| formula | symmetry | system | method | cleaving energy [J m⁻²] |
|---|---|---|---|---|
| Pb2CaBr6 | C2/m | two-dimensional structure, 1-layer slab | r2SCAN+rVV10 | 0.21 |